BaCuSn (C2/m), (110) slab, 16.6 Å film by DFT (LDA) → electronic density of states near the Fermi level (within about 0.2 eV) 0.480 states/eV per atom
In3Te (Pnma), (001) surface, 6.5 Å film by DFT-PBEsol → electronic density of states near the Fermi level (within about 0.2 eV) 0.422 states/eV per atom
YGaGe (P3m1) by HISS → electronic density of states near the Fermi level (within about 0.2 eV) 0.140 states/eV per atom
ZrCu$_{2}$In, (110) surface slab, about 9 Å thick by DFT (r2SCAN) → electronic density of states near the Fermi level (within about 0.2 eV) 0.457 states/eV per atom
MnCo$_{3}$ (I4/mmm), (100) slab, 8.6 Å film by HSEsol → electronic density of states near the Fermi level (within about 0.2 eV) 0.236 states/eV per atom, spin polarisation near the Fermi level 4.24 %, highest spin magnetic moment among all atomic sites 4.096 μB
VCuAl, (001) surface slab, about 8 Å thick, with Ag for the outermost Cu by rev-vdW-DF2+SOC → electronic density of states near the Fermi level (within about 0.2 eV) 0.683 states/eV per atom
RuIr$_{5}$ (Cmmm), (100) slab, 7.6 Å film by hybrid DFT (HSE06) → electronic density of states near the Fermi level (within about 0.2 eV) 0.968 states/eV per atom
Ca$_{2}$MnBiO$_{6}$ (C2/m) by DFT (r2SCAN) (remark: not the ground state) → electronic density of states near the Fermi level (within about 0.2 eV) 0.189 states/eV per atom, spin polarisation near the Fermi level 5.63 %, highest spin magnetic moment among all atomic sites 2.737 μB